Simulation summary

compound; symmetry; functional; largest atomic magnetic moment [μ_B]; magnetic polarization J [T]; E(lowest non-FM order) − E(FM) [meV per magnetic atom]
MnHfBr6; R3; r2SCAN+rVV10; 4.48; 0.00; -1